[Meep, on r²SCAN] Hf₂TiIr₃Zn₃ [Cmcm]: dense-line contrast of the mask = 93.8 %, best focus (BF) difference between two pitches on the photomask = 8.0 nm